r²SCAN with semicore states run on amorphous InGaZnO4 of low density (4.75 g/cm³), Zn atom (bonded to 4 O at 1.92 to 2.05 Å), defect-free, quenched sample 2 (remark: such values missed their lab check; a learned potential made the glass) finished: quadrupole coupling C_Q of ⁶⁷Zn = 19.8 MHz